diamond cubic Si (space group Fd-3m), Sb on Si's site, charge +1
functional: HSE06 (partly with r²SCAN force constants) + T-matrix
remark: not checked against measurements
resonant phonon-scattering frequency: 2.7 THz